Calculated properties

At the PBEsol on r2SCAN geometries level, P on Ta's site in amorphous Ir45Ta55 (mean over sites) (remark: not checked against measurements; a learned potential made the glass; some hops end in hardly any well; only 2 sites gave a value; sites were chosen for an easy hop of the host's atom) shows an activation barrier for a jump into an adjacent vacant Ta site of 0.64 eV.